Calculated properties

Compound, Space group, Case, Functional, Remark, Result, lab value
4H-SiC, -, "Al_C defect, 4H polytype, hexagonal (h) C site, charge -1", DFT (PBEsol), "from a small supercell, whose images affect the defect strongly", on-site IFC of Al (softest axis) 21.9 eV/Å²; intermediate principal on-site spring constant k_mid of aluminum 22.7 eV/Å²; on-site force constant of Al along the stiffest direction 22.7 eV/Å², -
amorphous GaZnO_x (Ga/Zn = 1/2), -, "O atom (neighbours Zn at 1.92 Å (which has 3 O), Zn at 1.93 Å (4 O), Zn at 1.96 Å (4 O), Zn at 2.05 Å (5 O); 3.56 Å from the defect) at an O vacancy (charge +1; the missing O was bonded to 1 Ga and 3 Zn; nearest metals Zn at 2.0 Å, Zn at 2.1 Å, Zn at 2.3 Å, Zn at 3.0 Å and Ga at 3.0 Å)", HSE06 on r2SCAN geometries, a learned potential made the glass; this form is never the stable one in HSE06, s-orbital spin population in the atom's PAW sphere 0.004 electrons; spin-up minus spin-down p occupancy of the atom's PAW sphere 0.042 electrons, -
wurtzite AlN with Zr on 6.25% of the cation sites and compensating vacancies on 2.08% of the cation sites, -, "(0001) film at -2% biaxial strain, one quasi-random Al44Zr3N48 cell", r2SCAN+rVV10, -, "volume/cation 20.72 Å³; c-to-a ratio 1.628; mean dimensionless internal parameter, u 0.3808; average in-plane stress (positive = tensile, negative = compressive) -9.3 GPa", -
adsorbate-free W(110) surface, -, "ordered monolayer of the phosphonic acid C8H19O3P (R-PO(OH)2 → RPO3H* + ½ H2, R = octyl), 4.72 molecules per nm², 1 per cell", BEEF-vdW on rev-vdW-DF2 geometries, not checked against measurements, "ΔE_rxn per molecule (vs uncoated surface + gas, negative if favourable) -2.76 eV; bare-substrate work function 5.07 eV", -
monoclinic ZrO2, P21/c, "Sb on Zr's site, in its lowest form at each charge", DD-r2SCAN, not checked against measurements, "algebraically smallest eigenvalue of Pij, the elastic dipole tensor, in the +1 charge state with EF at the valence-band edge (positive if the crystal expands) -9.3 eV; middle principal elastic dipole moment at charge +1, Fermi level at VBM (sign convention: positive expands the crystal) -1.9 eV; largest principal value of the elastic dipole tensor in charge state +1 with the Fermi level at the VBM (positive for lattice expansion) 6.2 eV", -
SnS-structured monolayer SnTe, -, "at +2% biaxial strain, in a form with no polar shift, on the polar form's lattice", DFT (r2SCAN), not checked against measurements, total energy minus that of the polar form 85.92 meV per 4-atom cell, -
NiAl, Pm-3m, "free-standing 0.79 nm diameter [100] nanowire, 12 atoms per repeat, as Al6Ni6", DFT (r2SCAN), "this method missed its lab check on elements' work functions; magnetic here, unlike the bulk, perhaps spuriously", work function 4.38 eV, -
interstitial H in amorphous In-Ga-Zn-O with an In:Ga:Zn atomic ratio of 2:2:1, -, -, DD-PBE0, "a learned potential made the glass; not checked against measurements; some of its traps are shallow in r2SCAN, and may ionise in a larger cell", "standard deviation among samples of the (+1/-1) adiabatic transition level, each charge's most stable site 0.24 eV", -
otherwise clean pseudomorphic Si0.5Ge0.5(001)-2×1 on Si (−2.0% in-plane strain), -, "reaction SiH3* → SiH2* + H* (decomposition of an adsorbed fragment; the group's H moves to a surface Si atom that is three or more bonds from its site, and its Si atom bonds to a surface Ge atom that is two bonds from its site) at the two atoms of one dimer (Si-SiH3 and Si-H), 2.36 nm² cell", r2SCAN+rVV10, "this method missed its lab check on barriers; a spin crossing wasn't calculated; a state with two lone dangling bonds may have a lower, spin-polarized form; a structure isn't fully relaxed; one random arrangement of the alloy; the reference surface relaxed to a lower form", activation energy barrier (Ea) 1.00 eV; reverse activation energy 1.27 eV, -
amorphous InGaZnO4, -, "O atom (bonded to 2 In and 1 Ga; 3.11 Å from the defect) at an O vacancy holding one H (charge +1; as H on metal; the missing O was bonded to 1 In, 1 Ga and 2 Zn; nearest metals Ga at 2.0 Å, Zn at 2.2 Å, Zn at 2.4 Å, In at 3.0 Å and Ga at 3.1 Å)", DFT (r2SCAN), such values missed their lab check; a learned potential made the glass, ¹⁷O quadrupolar coupling constant C_Q 4.03 MHz; η (EFG) 0.29, -
free-standing (111) slab of polar orthorhombic (Pca21) Hf0.5Zr0.5O2 with 5 cation layers, -, "polar axis c, Hf and Zr in alternate planes, with 1 × (Cl⁻ added on the positive face and H⁺ added on the negative face) per 45 Å² cell", r2SCAN+rVV10, not checked against measurements, average bond length d_avg of O coordinated to 4 metal atoms at the surface with positive polarization charge 2.18 Å; average Bader charge of O_4c on the P+ surface -1.34 e, -
the reaction H2O* → OH* + H* on Ni-terminated δ-Ni2Si(100) (axes b < a < c), -, -, r2SCAN+rVV10//rev-vdW-DF2, the same calculation in rev-vdW-DF2 missed its lab check, forward activation barrier from the adsorbed reactant 1.14 eV; ETS − E(gas-phase reactant) 0.33 eV, -
H3PO4(aq) + SiF(OH)2(OSiH3)(aq) → SiF(OH)2(OP(O)(OH)2)(aq) + SiH3(OH)(aq), -, "undissociated molecules at 1 mol/L in pure water, no explicit solvent", ωB97M-V/SMD//B3LYP-D4, checked against only a few measurements, G(products) − G(reactants) at 25 °C 17.0 kJ mol⁻¹; electronic reaction energy ΔE 13.4 kJ mol⁻¹, -
"Mg/O co-doped Al0.67Sc0.33N (4.17% Mg on metal sites, 4.17% O on anion sites) constrained to the flat-layered hexagonal geometry", -, "stress-free, one quasi-random Al30Sc16Mg2N46O2 cell", r2SCAN+rVV10, -, volume/cation 21.94 Å³; c-to-a ratio 1.253, -
zinc-blende GaP, F-43m, "P on Ga's site, in its lowest form at each charge", DD-r2SCAN, not checked against measurements, "relaxation volume for q = +2, EF at the VBM -1.7 Å³; relaxation volume (charge state +2, electron reservoir at the CBM) -7.4 Å³; rate of change of the formation energy with equibiaxial tensile strain in (001), charge +2, Fermi level at the top of the valence band 11 meV/%; strain sensitivity of the charged-state formation energy at the VBM, q = +2, uniaxial tensile stress along [110], signed per unit tensile strain 5 meV/%", -
gas-phase dissociation InMe2Cl⁻ → InMeCl + CH3⁻, -, -, ωB97M-V//ωB97X-D3(BJ), not checked against measurements, ΔE_diss(0 K) 3.47 eV, -
HCOO* on Pt(111), -, 1.29 nm² cell, optB88-vdW//rev-vdW-DF2, -, "coverage-dependent average formation energy per adsorbate, θ = 0.8 nm⁻², relative to H2O, CH4 and H2 in the gas phase 1.59 eV; coverage-dependent average formation energy per adsorbate, θ = 2.3 nm⁻², relative to H2O, CH4 and H2 in the gas phase 1.54 eV; coverage-dependent average formation energy per adsorbate, θ = 3.9 nm⁻², relative to H2O, CH4 and H2 in the gas phase 1.54 eV; coverage-dependent average formation energy per adsorbate, θ = 4.7 nm⁻², relative to H2O, CH4 and H2 in the gas phase 1.54 eV; coverage-dependent average formation energy per adsorbate, θ = 6.2 nm⁻², relative to H2O, CH4 and H2 in the gas phase 1.54 eV; coverage-dependent average formation energy per adsorbate, θ = 7.0 nm⁻², relative to H2O, CH4 and H2 in the gas phase 1.54 eV", -
cleavage of the SO–OH bond in gas-phase SO(OH), -, -, CCSD(T)//ωB97X-D3(BJ), not checked against measurements, "bond strength (BDE, 0 K) 2.83 eV", -
Al0.67Sc0.33N in the wurtzite structure with 2.08% C and 2.08% O anion substitution, -, "stress-free, one quasi-random Al32Sc16CN46O cell", r2SCAN+rVV10, -, mean Bader net atomic charge on aluminum 2.49 e; mean Bader net atomic charge on scandium 1.88 e; mean Bader net atomic charge on nitrogen -2.29 e; mean Bader net atomic charge on oxygen -1.64 e; mean Bader net atomic charge on carbon -2.84 e, -
monoclinic HfO2, P21/c, "interstitial H next to interstitial N, charge 0, C1 symmetry", DFT (r2SCAN), -, d(H···O) from the defect H to the closest acceptor it faces 1.829 Å; N–H bond length at the defect 1.016 Å; total spin moment m_spin 0 μ_B, -
oxygen vacancy near the interface of silicon (001) with SiO2, -, "0.2 Å into the Si from interface 2, at a site bonded to 2 Si", TASK, one site in one model; shallow levels aren't counted, stable charge state throughout the Si band gap 0.00 e, -
amorphous InZnO_x (In/Zn = 5/1), -, "In atom (bonded to 5 O; to 6 O without the defect; 2.45 Å from the defect) at an O vacancy (charge 0; the missing O was bonded to 3 In; nearest metals In at 1.9 Å, In at 2.5 Å, In at 2.5 Å, In at 3.1 Å and In at 3.3 Å)", HSE06 on r2SCAN geometries, "such values missed their lab check, which had only other elements; a learned potential made the glass; it may ionize in a larger cell", ¹¹⁵In quadrupolar coupling constant C_Q -250 MHz, -
"hydroxylated (101) surface of α-cristobalite SiO2, 4.9 OH nm⁻², all single silanols", -, "reaction O-Sn(NMe2)3* → O-Sn(NMe2)(NMeCH2)* + HNMe2 (hydrogen transfer between ligands; following O-H* + Sn(NMe2)4 → O-Sn(NMe2)3* + HNMe2; the grafted Sn is bonded to one O of the surface), 1.63 nm² cell", RPBE//r2SCAN+rVV10, not checked against measurements; other bonds change too, reaction energy to the separated products -0.65 eV; energy of reaction to the adsorbed products (desorption not included) 0.23 eV; desorption energy of the volatile product -0.88 eV, -
Si, -, P_Si defect, HSE06 + a hydrogenic model with r2SCAN's band mass, this method missed its lab check, E(+1/0) - E_VBM 1.11 eV; E_CBM - E(+1/0) 0.03 eV, "Si (Fd-3m): defect level above the valence band = 1.056 eV (for P, donor); Si (cubic, Fd-3m): defect level below the conduction band = 45 meV (for P, 298 K, donor)"
Zn(C2H5)(ads) on Ni(111), -, -, rev-vdW-DF2, -, net atoms-in-molecules (AIM) charge of the adsorbate 0.25 e; adsorption-induced work function shift Δφ for a surface area of 0.85 nm² per adsorbate -0.33 eV; largest harmonic frequency of the adsorbed species 3007 cm-1, -
Mg3Au, P63/mmc, r2SCAN structure, r2SCAN + SOC, -, Sharvin conductance per unit area through the (0001) plane 0.377 ×10¹⁵ S/m²; Sharvin conductance per unit area through the (10-10) plane 0.512 ×10¹⁵ S/m²; Sharvin conductance per unit area through the (11-20) plane 0.506 ×10¹⁵ S/m²; Sharvin conductance per unit area through the (10-11) plane 0.497 ×10¹⁵ S/m², -
(10-10) 180° domain wall in wurtzite Al0.667Zn0.167Hf0.167N, -, "the zigzag inversion boundary IDB*, one random arrangement of 216 sites", PBEsol on r2SCAN+rVV10 geometries, not checked against measurements, domain wall energy per unit area 180 mJ/m²; average activation energy per unit wall area for moving a flat domain wall by one step 294 mJ/m², -
single gas-phase pair of neutral Ge and W atoms, -, "lowest electronic state found, head-on collision, by centre-of-mass energy", scalar-relativistic CCSD(T), "not checked against measurements; lacks spin-orbit coupling, which matters here", closest-approach distance at 1 eV 1.843 Å; closest-approach distance at 3 eV 1.764 Å; closest-approach distance at 10 eV 1.599 Å; closest-approach distance at 100 eV 1.126 Å, -
bare TiN(100), -, "reaction AlMe2(OiPr) → AlMe(OiPr)* + Me* (AlMe2(OiPr) = isopropoxodimethylaluminium), 1.16 nm² cell, gas at 10 Pa", transition-state theory on optB88-vdW//r2SCAN+rVV10, "r2SCAN+rVV10 missed its lab check on sticking probabilities; the product can fall back, so it assumes a further step that takes 1 s; with estimated vibrations", "log₁₀ of the net reaction rate per surface site (s⁻¹) at 150 °C, side reactions ignored -15.9; log₁₀ of the net reaction rate per surface site (s⁻¹) at 250 °C, side reactions ignored -13.0; log₁₀ of the net reaction rate per surface site (s⁻¹) at 350 °C, side reactions ignored -11.0; log₁₀ of the net reaction rate per surface site (s⁻¹) at 450 °C, side reactions ignored -9.6", -
the gas-phase reaction Ru(EtCp)Et(CO)2 + H2 → Ru(EtCp)H(CO)2 + C2H6, -, -, r2SCAN-D4//PBE0-D3(BJ), not checked against measurements; oxidative addition wasn't searched, "ΔH‡ (298 K), one step, relative to separated reactants 175.0 kJ mol⁻¹", -
NbAu2, P6/mmm, r2SCAN structure, PBEsol + Boltzmann transport with a constant mean free path, the same calculation in r2SCAN missed its lab check; the lattice has imaginary phonons at 295 K in one or more functionals; a component's sign depends on the scattering that is assumed; so anisotropic that a polycrystal's value can lie far from the mean, "low-field Hall coefficient R0 for H ∥ a at T = 295 K -0.847 ×10⁻¹⁰ m³/C; 295 K low-field ordinary Hall coefficient (B along c, electrons negative, holes positive) 12.2 ×10⁻¹⁰ m³/C; orientation-averaged normal Hall coefficient at 295 K (low field, negative for n-type conduction) 3.52 ×10⁻¹⁰ m³/C", -
aqueous cleavage of the Si-O bond of Si(OH)2-O in the ring Si(OH)2O(SiH2O)4 (a cluster model of SiO2) by water, -, "3 further explicit waters, in pure water, associative path", ωB97M-V/SMD//B3LYP-D4, this method missed its lab check, maximum Gibbs energy rise from the reactants or any minimum to a later transition state at 25 °C 80.3 kJ mol⁻¹; common logarithm of the transition-state theory (TST) rate per bond per second in pure water at 25 °C -1.3, -